## GaCuO₂ (R3m, #160), (101̄0)-plane biaxial strain: +2.4%
PBE+D3(BJ) results
mean density of states in a window of roughly ±0.2 eV centred on E_F: 0.338 states/eV per atom
Fermi velocity averaged over the Fermi surface: 1.733 10⁵ m/s

## WVSi₄ (C2/m, #12), [010] axis strained uniaxially by +3%
DFT-LDA results
mean density of states in a window of roughly ±0.2 eV centred on E_F: 0.329 states/eV per atom